Relaxed structures from a DFT study of Sn at the (10-13)[1-210] symmetric tilt grain boundary in hcp Ru

They can include metastable forms and reference structures, such as a clean host or a free molecule. Learned potentials proposed many of the starting structures, and made any amorphous part.

A bicrystal and its third vector (Ru131Sn), relaxed in r2SCAN:
132
Lattice="8.1123 0 0 4.0562 8.2173 0 0 0 27.0158" pbc="T T T"
Ru 2.029 3.547 0
Ru 4.731 3.547 0
Ru 7.436 3.548 0
Ru 4.731 7.321 0
Ru 7.436 7.318 0
Ru 10.141 7.321 0
Ru 2.027 1.068 1.257
Ru 4.733 1.068 1.257
Ru 7.436 1.067 1.259
Ru 3.38 5.483 1.334
Ru 6.084 5.483 1.333
Ru 8.788 5.483 1.333
Ru 3.38 3.076 2.327
Ru 6.083 3.079 2.326
Ru 8.788 3.079 2.325
Ru 4.732 7.538 2.619
Ru 7.436 7.538 2.618
Ru 10.14 7.538 2.619
Ru 4.733 5.097 3.577
Ru 7.436 5.098 3.577
Ru 10.139 5.097 3.577
Ru 2.028 1.344 3.84
Ru 4.732 1.344 3.841
Ru 7.436 1.343 3.846
Ru 6.084 7.103 4.819
Ru 8.788 7.103 4.818
Ru 11.492 7.103 4.815
Ru 3.38 3.336 5.002
Ru 6.085 3.334 5.003
Ru 8.788 3.334 5.003
Ru 0.678 0.893 6.034
Ru 3.38 0.883 6.042
Ru 6.083 0.893 6.034
Ru 4.73 5.329 6.225
Ru 7.437 5.325 6.237
Ru 10.142 5.329 6.225
Ru 2.027 2.89 7.25
Ru 4.733 2.889 7.25
Ru 7.436 2.886 7.253
Ru 6.085 7.325 7.449
Ru 8.788 7.325 7.449
Ru 11.493 7.326 7.443
Ru 3.38 4.885 8.474
Ru 6.08 4.877 8.466
Ru 8.793 4.877 8.466
Ru 0.674 1.114 8.664
Ru 3.381 1.108 8.668
Ru 6.088 1.114 8.665
Ru 4.726 6.879 9.638
Ru 7.436 6.872 9.647
Ru 10.147 6.879 9.638
Ru 2.03 3.121 9.9
Ru 4.73 3.121 9.899
Ru 7.436 3.104 9.911
Ru 2.015 0.7 10.872
Ru 4.746 0.699 10.872
Ru 7.437 0.663 10.885
Ru 6.066 5.151 11.092
Ru 8.807 5.152 11.092
Ru 3.381 5.122 11.18
Ru 6.075 2.68 12.133
Ru 8.797 2.68 12.133
Ru 3.38 2.719 12.156
Ru 4.742 7.135 12.242
Ru 10.132 7.135 12.242
Ru 7.437 7.198 12.203
Ru 2.031 0.862 13.508
Ru 4.73 0.862 13.508
Ru 7.436 0.884 13.507
Ru 4.649 4.658 13.509
Sn 7.437 4.741 13.508
Ru 10.224 4.658 13.508
Ru 4.74 7.136 14.774
Ru 10.131 7.136 14.774
Ru 7.436 7.199 14.813
Ru 3.381 2.717 14.862
Ru 6.076 2.679 14.884
Ru 8.798 2.679 14.884
Ru 3.38 5.123 15.837
Ru 6.065 5.152 15.924
Ru 8.807 5.152 15.924
Ru 2.015 0.699 16.144
Ru 4.745 0.699 16.145
Ru 7.436 0.664 16.131
Ru 2.03 3.121 17.116
Ru 4.73 3.121 17.116
Ru 7.436 3.103 17.105
Ru 4.726 6.878 17.378
Ru 7.436 6.871 17.369
Ru 10.147 6.878 17.378
Ru 3.38 1.108 18.349
Ru 0.672 1.113 18.352
Ru 6.087 1.113 18.352
Ru 3.38 4.883 18.542
Ru 6.079 4.876 18.551
Ru 8.793 4.876 18.551
Ru 6.084 7.325 19.567
Ru 8.788 7.325 19.566
Ru 11.492 7.327 19.573
Ru 2.027 2.888 19.767
Ru 4.733 2.888 19.767
Ru 7.436 2.886 19.763
Ru 4.73 5.329 20.791
Ru 7.436 5.326 20.78
Ru 10.142 5.329 20.791
Ru 0.678 0.892 20.983
Ru 3.38 0.882 20.975
Ru 6.082 0.892 20.983
Ru 3.38 3.337 22.014
Ru 6.084 3.335 22.012
Ru 8.788 3.335 22.012
Ru 6.084 7.102 22.198
Ru 8.788 7.102 22.198
Ru 11.493 7.102 22.201
Ru 2.028 1.345 23.176
Ru 4.732 1.345 23.176
Ru 7.436 1.344 23.171
Ru 4.734 5.097 23.439
Ru 7.437 5.097 23.44
Ru 10.139 5.097 23.44
Ru 4.732 7.538 24.397
Ru 7.436 7.538 24.397
Ru 10.14 7.538 24.397
Ru 3.38 3.077 24.689
Ru 6.084 3.079 24.691
Ru 8.789 3.079 24.691
Ru 3.38 5.483 25.682
Ru 6.084 5.483 25.682
Ru 8.788 5.483 25.682
Ru 2.027 1.068 25.76
Ru 4.733 1.068 25.76
Ru 7.436 1.067 25.757

A bicrystal and its third vector (Ru87Sn), relaxed in r2SCAN:
88
Lattice="5.4082 0 0 1.352 8.2173 0 -0.0001 0.0001 27.0451" pbc="T T T"
Ru 2.026 3.548 0.001
Ru 4.735 3.551 0.001
Ru 2.029 7.32 0.001
Ru 4.735 7.323 0.002
Ru 2.029 1.072 1.256
Ru 4.734 1.073 1.257
Ru 3.381 5.485 1.331
Ru 6.086 5.485 1.337
Ru 0.677 3.083 2.327
Ru 3.381 3.079 2.333
Ru 2.029 7.541 2.619
Ru 4.733 7.54 2.62
Ru 2.03 5.099 3.578
Ru 4.733 5.1 3.577
Ru 2.029 1.348 3.842
Ru 4.733 1.345 3.841
Ru 3.382 7.107 4.815
Ru 6.085 7.106 4.814
Ru 0.677 3.338 5.007
Ru 3.382 3.339 5
Ru 0.677 0.894 6.032
Ru 3.382 0.886 6.046
Ru 2.03 5.332 6.222
Ru 4.732 5.327 6.235
Ru 2.028 2.891 7.25
Ru 4.735 2.89 7.254
Ru 3.385 7.33 7.446
Ru 6.082 7.328 7.445
Ru 3.38 4.881 8.463
Ru 6.087 4.878 8.462
Ru 0.677 1.11 8.669
Ru 3.379 1.115 8.673
Ru 2.032 6.89 9.633
Ru 4.732 6.87 9.654
Ru 2.028 3.12 9.895
Ru 4.734 3.112 9.917
Ru 2.012 0.711 10.893
Ru 4.747 0.683 10.877
Ru 3.357 5.153 11.094
Ru 6.107 5.152 11.09
Ru 0.692 2.681 12.138
Ru 3.366 2.673 12.14
Ru 4.732 7.195 12.215
Ru 2.027 7.127 12.251
Ru 2.034 0.853 13.524
Ru 4.725 0.875 13.524
Ru 2.025 4.674 13.524
Sn 4.73 4.737 13.524
Ru 2.028 7.127 14.797
Ru 4.733 7.195 14.833
Ru 0.692 2.682 14.91
Ru 3.366 2.673 14.908
Ru 3.357 5.153 15.954
Ru 6.108 5.152 15.958
Ru 2.013 0.711 16.155
Ru 4.747 0.683 16.171
Ru 4.734 3.112 17.131
Ru 2.028 3.12 17.153
Ru 2.032 6.891 17.415
Ru 4.732 6.87 17.395
Ru 0.677 1.11 18.379
Ru 3.379 1.115 18.375
Ru 3.38 4.881 18.585
Ru 6.087 4.878 18.586
Ru 3.385 7.33 19.602
Ru 6.083 7.328 19.603
Ru 2.029 2.891 19.798
Ru 4.735 2.89 19.794
Ru 2.03 5.332 20.826
Ru 4.732 5.327 20.813
Ru 0.677 0.895 21.017
Ru 3.382 0.886 21.002
Ru 0.677 3.338 22.041
Ru 3.382 3.339 22.048
Ru 3.382 7.107 22.233
Ru 6.085 7.106 22.234
Ru 2.029 1.348 23.206
Ru 4.733 1.345 23.207
Ru 2.03 5.099 23.47
Ru 4.733 5.1 23.471
Ru 2.028 7.541 24.429
Ru 4.733 7.54 24.428
Ru 0.677 3.083 24.721
Ru 3.381 3.079 24.715
Ru 3.381 5.485 25.717
Ru 6.086 5.486 25.711
Ru 2.028 1.072 25.791
Ru 4.733 1.073 25.792

A bicrystal and its third vector (Ru43Sn), relaxed in r2SCAN:
{"group": "Amm2", "cell": {"a": 27.119, "b": 2.704, "c": 16.435}, "sites": [["Ru", "2a", 0, 0, 0.199], ["Ru", "2b", 0.5, 0, 0.0336], ["Ru", "2b", 0.5, 0, 0.804], ["Ru", "4c", 0.0486, 0, 0.8146], ["Ru", "4c", 0.052, 0, 0.589], ["Ru", "4c", 0.0929, 0, 0.4362], ["Ru", "4c", 0.0978, 0, 0.2073], ["Ru", "4c", 0.1346, 0, 0.0601], ["Ru", "4c", 0.1444, 0, 0.8304], ["Ru", "4c", 0.1799, 0, 0.6822], ["Ru", "4c", 0.1886, 0, 0.4524], ["Ru", "4c", 0.2254, 0, 0.3035], ["Ru", "4c", 0.2325, 0, 0.0738], ["Ru", "4c", 0.2705, 0, 0.9255], ["Ru", "4c", 0.2772, 0, 0.6955], ["Ru", "4c", 0.3155, 0, 0.5465], ["Ru", "4c", 0.3226, 0, 0.317], ["Ru", "4c", 0.3584, 0, 0.1675], ["Ru", "4c", 0.3682, 0, 0.9393], ["Ru", "4c", 0.4035, 0, 0.7907], ["Ru", "4c", 0.4141, 0, 0.5621], ["Ru", "4c", 0.4509, 0, 0.4157], ["Ru", "4c", 0.4537, 0, 0.1843], ["Sn", "2a", 0, 0, 0.9651]]}
